Computed values

According to r2SCAN meta-GGA, Sn₃Ir₂Li (No. 194) has a total magnetic moment per atom of 0.00 μB/atom.
At the r2SCAN meta-GGA level, Al₂AuCsTe₄ (No. 15) shows a total magnetic moment per atom of 0.00 μB/atom.
According to HSE06 hybrid DFT, Ca3Si8P14 (P21/c) has a total magnetic moment per atom of 0.00 μB/atom.
According to r2SCAN meta-GGA, YCa₃O₄ (No. 166) has a total magnetic moment per atom of 0.00 μB/atom.